Computed values

rhombohedral AlPN2 (R3m, No. 160) (in the unit cell of AlBN2) was studied in GGA-PBEsol, where its average DOS within approximately ±0.2 eV of the Fermi level equals 0.187 states/eV per atom and its average electron speed at the Fermi level equals 3.559 10⁵ m/s.
Within r²SCAN, cubic LiZnAuSn (F-43m, No. 216) (pressure: 4.5 GPa) is found to have an average DOS within approximately ±0.2 eV of the Fermi level of 0.200 states/eV per atom and an average electron speed at the Fermi level of 11.36 10⁵ m/s.
Within GGA-PBEsol, tetragonal Ti2TaRu3 (P4/mmm, No. 123) (remark: doubtful) is found to have an average DOS within approximately ±0.2 eV of the Fermi level of 0.581 states/eV per atom.
Within GGA-PBE, Ga2S3 (R-3c) (on the lattice of In2S3) (remark: doubtful) is found to have an average DOS within approximately ±0.2 eV of the Fermi level of 0.035 states/eV per atom.
rocksalt InSe was studied in GGA-PBE, where its average DOS within approximately ±0.2 eV of the Fermi level equals 0.519 states/eV per atom, its average electron speed at the Fermi level equals 8.148 10⁵ m/s and its ΔE relative to I4/mcm equals 7.17 meV/atom.
Within GGA-PBE, tetragonal YBaCuFeO5 (P4mm, No. 99) is found to have an average DOS within approximately ±0.2 eV of the Fermi level of 0.185 states/eV per atom, a spin polarisation in the vicinity of the Fermi level of -7.81 % and a maximum local spin moment of 3.285 μ_B.
rhombohedral PdBr2 (R-3m, No. 166) (in the unit cell of NiBr2) was studied in LDA (VWN), where its average DOS within approximately ±0.2 eV of the Fermi level equals 1.635 states/eV per atom and its average electron speed at the Fermi level equals 2.406 10⁵ m/s.
sudburyite (PdSb) (P63/mmc) (at 2 GPa) was studied in GGA-PBEsol, where its average DOS within approximately ±0.2 eV of the Fermi level equals 0.453 states/eV per atom, its average electron speed at the Fermi level equals 7.601 10⁵ m/s, its intraband plasma frequency ωp (isotropic average) equals 6.783 eV, its ab-plane unscreened plasma frequency equals 6.836 eV, its c-axis Drude plasma frequency equals 6.678 eV and its ρ0λ averaged over transport directions equals 10.19 10⁻¹⁶ Ω m².
Within GGA-PBEsol, ScMoC2 (P63/mmc) is found to have an average DOS within approximately ±0.2 eV of the Fermi level of 0.622 states/eV per atom.
YLi2B2C (I4/mmm) was studied in GGA-PBEsol, where its average DOS within approximately ±0.2 eV of the Fermi level equals 0.324 states/eV per atom.
Within GGA-PBEsol, NiSn4 (Ccce) is found to have an average DOS within approximately ±0.2 eV of the Fermi level of 0.373 states/eV per atom.
Within AM05, NaCl-type MoN is found to have an average DOS within approximately ±0.2 eV of the Fermi level of 0.820 states/eV per atom.
rhombohedral CdGePAs (R3m, No. 160) (-2% uniaxial deformation along [0001]) was studied in LDA, where its average DOS within approximately ±0.2 eV of the Fermi level equals 0.338 states/eV per atom.
hexagonal ThRu3Si2 (P6/mmm, No. 191) was studied in SCAN, where its average DOS within approximately ±0.2 eV of the Fermi level equals 0.619 states/eV per atom.
Within GGA-PBE, tetragonal HfZr2TiN4 (P4mm, No. 99) is found to have an average DOS within approximately ±0.2 eV of the Fermi level of 0.379 states/eV per atom.
rhombohedral Sc2Bi2Te3 (R-3m, No. 166) was studied in PBE+D3(BJ), where its average DOS within approximately ±0.2 eV of the Fermi level equals 1.045 states/eV per atom.
Pt2Co3Ni3 (P4mm) was studied in GGA-PBEsol, where its average DOS within approximately ±0.2 eV of the Fermi level equals 1.161 states/eV per atom, its spin polarisation in the vicinity of the Fermi level equals -57.81 % and its maximum local spin moment equals 1.766 μ_B.
trigonal AlBCSe (P3m1, No. 156) was studied in rVV10, where its average DOS within approximately ±0.2 eV of the Fermi level equals 0.284 states/eV per atom and its average electron speed at the Fermi level equals 9.108 10⁵ m/s.
Within GGA-PBE, tetragonal Sr2MnAlO6 (P4/mmm, No. 123) (in the unit cell of Sr2MnFeO6) is found to have an average DOS within approximately ±0.2 eV of the Fermi level of 0.564 states/eV per atom, a spin polarisation in the vicinity of the Fermi level of 60.73 % and a maximum local spin moment of 2.065 μ_B.
Within LDA, trigonal CSi2 (P-3m1, No. 164) is found to have an average DOS within approximately ±0.2 eV of the Fermi level of 0.230 states/eV per atom.
Within GGA-PBEsol, Ru2AsO (Pmm2) is found to have an average DOS within approximately ±0.2 eV of the Fermi level of 1.122 states/eV per atom and an average electron speed at the Fermi level of 2.251 10⁵ m/s.
tetragonal SiTi (I-4m2, No. 119) was studied in GGA-PBE, where its average DOS within approximately ±0.2 eV of the Fermi level equals 0.406 states/eV per atom and its average electron speed at the Fermi level equals 4.012 10⁵ m/s.
Within GGA-PBEsol, ScZn5 (P6/mmm) (on the lattice of ScNi5) is found to have an average DOS within approximately ±0.2 eV of the Fermi level of 0.336 states/eV per atom.
tetragonal SnHg3S4 (P4/mmm, No. 123) was studied in LDA, where its average DOS within approximately ±0.2 eV of the Fermi level equals 0.263 states/eV per atom.